DFT results

Compound  System  Method  Remark  Energy relative to the wurtzite phase [meV per formula unit]
cubic rocksalt (B1) GaN with 50% yttrium substitution on the cation sublattice  stress-free, one quasi-random Ga24Y24N48 cell  PBEsol  the same calculation in r2SCAN+rVV10 missed its lab check  215.2